GGA-PBEsol gives an atomically thin sheet of S1 Se3 Ti2 a mean distance to the closest neighbouring atom of 2.478 Å, an out-of-plane distance between the outermost atoms of 3.162 Å, a lattice parameter along the a axis of 6.855 Å and a mean bond length between the Ti site and its 6 nearest neighbours of 2.501 Å. GGA-PBE gives Nb1 V1 Zn6 in P4/mmm (biaxially strained by +3% in the (001) plane, cell otherwise fixed) a mean distance to the closest neighbouring atom of 2.762 Å, a shortest bond length from V to its first coordination sphere of 2.743 Å and a largest V–ligand distance in the first coordination shell of 2.829 Å. GGA-PBE gives tungsten mononitride in P-6m2 (fixed NbN cell) a mean distance to the closest neighbouring atom of 2.235 Å and a mean bond length between the W site and its 6 nearest neighbours of 2.235 Å. GGA-PBE gives C1 Nb1 Ta1 in P-3m1 (biaxially strained by +1.5% in the (11-20) plane, cell otherwise fixed) a mean distance to the closest neighbouring atom of 2.205 Å, a shortest bond length from C to its first coordination sphere of 2.201 Å and a largest C–ligand distance in the first coordination shell of 2.231 Å. PBE+D3(BJ) gives Ga2 S2 Se1 in P-3m1 (pressure: 0.5 GPa) (remark: doubtful) a mean distance to the closest neighbouring atom of 2.330 Å and a shortest bond length from Ga to its first coordination sphere of 2.312 Å. GGA-PBEsol predicts that an atomically thin sheet of nickel monoxide has a mean distance to the closest neighbouring atom of 1.887 Å, an out-of-plane distance between the outermost atoms of 0.000 Å, a lattice parameter along the a axis of 2.668 Å and a mean bond length between the Ni site and its 4 nearest neighbours of 1.887 Å. GGA-PBE gives Ge2 Si1 Sn1 in Pm (shear strain of +4.5% between the [001] and [010] directions) a mean distance to the closest neighbouring atom of 2.484 Å, a shortest bond length from Sn to its first coordination sphere of 2.623 Å and a largest Sn–ligand distance in the first coordination shell of 2.701 Å. rev-vdW-DF2 predicts that iodine(III) fluoride in Cmc21 (shear strain of +4.5% between the [001] and [010] directions) has a mean distance to the closest neighbouring atom of 2.019 Å, a shortest bond length from F to its first coordination sphere of 1.941 Å and a largest F–ligand distance in the first coordination shell of 2.260 Å. r2SCAN+rVV10 gives W2Mo2Se7Te in Cm (+1.5% biaxial strain in the (100) plane, other dimensions held) a mean distance to the closest neighbouring atom of 2.552 Å, a shortest bond length from Se to its first coordination sphere of 2.526 Å and a largest Se–ligand distance in the first coordination shell of 2.554 Å. DFT-LDA gives Ba1 La1 O6 Ti2 in Fm-3m (shear strain of +1.12% between the [001] and [110] directions) a mean distance to the closest neighbouring atom of 2.111 Å, a shortest bond length from La to its first coordination sphere of 2.749 Å and a largest La–ligand distance in the first coordination shell of 2.771 Å. GGA-PBE gives YInN2 in R-3m (on the lattice of ScInN2) a mean distance to the closest neighbouring atom of 2.304 Å and a mean bond length between the Y site and its 6 nearest neighbours of 2.315 Å. GGA-PBEsol predicts that Cu1 In1 P4 Sn2 in I-4 (shear strain of +2.4% between the [100] and [001] directions) has a mean distance to the closest neighbouring atom of 2.369 Å, a shortest bond length from Cu to its first coordination sphere of 2.270 Å and a largest Cu–ligand distance in the first coordination shell of 2.279 Å.